Computed values

Within rev-vdW-DF2, the reaction W((CH3)3CN)(N(CH3)2)2* → W(N(CH3)2)2* + (CH3)3CN* on W(110) is found to have a tungsten-nitrogen distance in the activated complex (bond being broken) of 2.53 Å, an abs(ν_imag) at the TS, rigid slab of 139 cm^-1, a net Bader charge of the adsorbate at the transition state of -1.21 e and a zero-point energy correction to the forward activation energy of -0.01 eV.